{"formula": "adsorbed IrCl3 on Ir(111)", "xc": "rev-vdW-DF2", "zero-point energy change on adsorption [eV]": 0.04, "net Bader charge on the adsorbate [e]": -0.41, "work function change on adsorption (one adsorbate per 1.03 nm²) [eV]": 0.32, "highest harmonic wavenumber of the adsorbate [cm-1]": 347}
{"formula": "TiF4 adsorbed on Al-terminated Al3Ti(110)", "xc": "rev-vdW-DF2", "zero-point energy change on adsorption [eV]": 0.01, "net Bader charge on the adsorbate [e]": -2.08, "work function change on adsorption (one adsorbate per 1.4 nm²) [eV]": 0.19, "highest harmonic wavenumber of the adsorbate [cm-1]": 469}